{"formula": "red lead", "sg": "P42/mbc, No. 135", "case": "Cr substitutional on Pb (6-fold site), 1 out of 12", "xc": "r2SCAN+rVV10", "net spin magnetisation per cell [Bohr magnetons]": 2, "highest spin moment of any atom [Bohr magnetons]": 1.830}
{"formula": "rubidium chromium selenide RbCrSe2", "sg": "R-3m, No. 166", "case": "neutral Li interstitial, supercell of 28 atoms", "xc": "r2SCAN meta-GGA", "net spin magnetisation per cell [Bohr magnetons]": 22, "highest spin moment of any atom [Bohr magnetons]": 3.293}
{"formula": "barium nickel oxide Ba3NiO4", "sg": "R-3c, No. 167", "case": "Se substitutional on O (next to 6 Ba), 1 out of 16", "xc": "r2SCAN+rVV10", "net spin magnetisation per cell [Bohr magnetons]": 8, "highest spin moment of any atom [Bohr magnetons]": 1.438}
{"formula": "strontium calcium tin oxide SrCaSn2O6", "sg": "Pmn21, No. 31", "case": "Na substitutional on Ca, 1 out of 4", "xc": "DD-PBE0", "remark": "doubtful", "net spin magnetisation per cell [Bohr magnetons]": 0.500, "highest spin moment of any atom [Bohr magnetons]": 0.045}
{"formula": "defect stannite zinc gallium selenide", "case": "Ge substitutional on Ga, 1 out of 10", "xc": "DFT (PBEsol)", "remark": "doubtful: the moment doesn't fit the electron count, so bands are partly filled on this k-mesh", "net spin magnetisation per cell [Bohr magnetons]": 0.639, "highest spin moment of any atom [Bohr magnetons]": 0.098}
{"formula": "LaFe3B4O12", "sg": "R32", "case": "neutral O vacancy (site 2 of 3), 40-atom cell", "xc": "r2SCAN meta-GGA", "remark": "not the ground state", "net spin magnetisation per cell [Bohr magnetons]": 28, "highest spin moment of any atom [Bohr magnetons]": 3.975}
{"formula": "cubic zinc peroxide", "case": "Ir substitutional on Zn, 1 out of 8", "xc": "N12", "net spin magnetisation per cell [Bohr magnetons]": 0.999, "highest spin moment of any atom [Bohr magnetons]": 0.085}
{"formula": "gallium phosphide", "case": "Se substitutional on Ga, x_Se = 12.5%", "xc": "MVS", "remark": "doubtful", "net spin magnetisation per cell [Bohr magnetons]": 0.313, "highest spin moment of any atom [Bohr magnetons]": 0.073}
{"formula": "copper(I) dicyanamide", "sg": "Cmcm, No. 63", "case": "As substitutional on Cu, 1 out of 6", "xc": "r2SCAN+D3(BJ)", "net spin magnetisation per cell [Bohr magnetons]": 2, "highest spin moment of any atom [Bohr magnetons]": 0.665}
{"formula": "BaHAt", "sg": "P4/nmm, No. 129", "case": "neutral native Ba interstitial, supercell of 24 atoms", "xc": "DFT (PBEsol)", "remark": "doubtful: the moment doesn't fit the electron count, so bands are partly filled on this k-mesh", "net spin magnetisation per cell [Bohr magnetons]": 0.779, "highest spin moment of any atom [Bohr magnetons]": 0.132}
{"formula": "CmO2", "sg": "Fm-3m, No. 225", "case": "Ta substitutional on Cm, 1 out of 8", "xc": "LDA+U", "net spin magnetisation per cell [Bohr magnetons]": 43, "highest spin moment of any atom [Bohr magnetons]": 6.221}
{"formula": "magnesium manganese chloride Mg2MnCl6", "case": "neutral Mg-on-Cl antisite (next to 2 Mg and 1 Mn) in a sheet, supercell of 27 atoms", "xc": "vdW-DF", "net spin magnetisation per cell [Bohr magnetons]": 14, "highest spin moment of any atom [Bohr magnetons]": 4.586}
{"formula": "cesium potassium mercury arsenide Cs2K2HgAs2", "sg": "R-3m, No. 166", "case": "neutral vacant As site, supercell of 28 atoms", "xc": "BLYP", "remark": "doubtful", "net spin magnetisation per cell [Bohr magnetons]": 0.000, "highest spin moment of any atom [Bohr magnetons]": 0.000}
{"formula": "galena (lead sulfide)", "sg": "Fm-3m, No. 225", "case": "Rh substitutional on Pb, 1 out of 16", "xc": "AM05", "remark": "doubtful", "net spin magnetisation per cell [Bohr magnetons]": 1, "highest spin moment of any atom [Bohr magnetons]": 0.323}
{"formula": "zinc titanium nitride", "sg": "Pna21, No. 33", "case": "vanadium substitutional on Ti, 1 out of 8", "xc": "r2SCAN meta-GGA", "net spin magnetisation per cell [Bohr magnetons]": 1, "highest spin moment of any atom [Bohr magnetons]": 0.748}
{"formula": "SrPS3", "sg": "P21/c, No. 14", "case": "Sn substitutional on P, x_Sn = 25%", "xc": "r2SCAN+rVV10", "net spin magnetisation per cell [Bohr magnetons]": 1, "highest spin moment of any atom [Bohr magnetons]": 0.113}
{"formula": "cobalt(III) chloride", "case": "neutral vacant Cl site in a sheet, supercell of 32 atoms", "xc": "DFT (PBEsol)", "net spin magnetisation per cell [Bohr magnetons]": 3, "highest spin moment of any atom [Bohr magnetons]": 1.200}
{"formula": "K2NaIrCl6", "sg": "I4/m", "case": "neutral K vacancy, 30-atom cell", "xc": "DFT (PBEsol)", "net spin magnetisation per cell [Bohr magnetons]": 1.001, "highest spin moment of any atom [Bohr magnetons]": 0.268}
{"formula": "Ca3WO6", "sg": "R-3", "case": "V substituting for W (site 1 of 2), 1 in 4", "xc": "r2SCAN+D3(BJ)", "net spin magnetisation per cell [Bohr magnetons]": 1, "highest spin moment of any atom [Bohr magnetons]": 0.151}
{"formula": "hexagonal GeSb4Te7", "sg": "P-3m1", "case": "Pd substituting for Sb (site 2 of 2), 1 in 16", "xc": "MS-B86bl", "remark": "doubtful: the moment doesn't fit the electron count, so bands are partly filled on this k-mesh", "net spin magnetisation per cell [Bohr magnetons]": 1.169, "highest spin moment of any atom [Bohr magnetons]": 0.345}
{"formula": "Co-Ni-Cu-Al compound Co2NiCu3Al6", "sg": "Cm, No. 8", "case": "Pd substitutional on Cu (site 2 of 3), 1 out of 9", "xc": "r2SCAN meta-GGA", "remark": "doubtful", "net spin magnetisation per cell [Bohr magnetons]": 4.274, "highest spin moment of any atom [Bohr magnetons]": 1.006}
{"formula": "β-yttrium disilicate", "case": "Mn substitutional on Y, 1 out of 6", "xc": "r2SCAN meta-GGA", "net spin magnetisation per cell [Bohr magnetons]": 4, "highest spin moment of any atom [Bohr magnetons]": 3.543}
{"formula": "Hf2FeIr2CuGa2", "sg": "P-4m2, No. 115", "case": "Zr substitutional on Hf, x_Zr = 25%", "xc": "DFT (PBEsol)", "remark": "doubtful: the cells may differ in a second way, such as a distortion that only some of them made, so their differences needn't come from the stated change", "net spin magnetisation per cell [Bohr magnetons]": 1, "highest spin moment of any atom [Bohr magnetons]": 0.671}
{"formula": "magnesium silver tin selenide MgAg2SnSe4", "sg": "I-42m, No. 121", "case": "As substitutional on Se, x_As = 5%", "xc": "HISS", "net spin magnetisation per cell [Bohr magnetons]": 1, "highest spin moment of any atom [Bohr magnetons]": 0.396}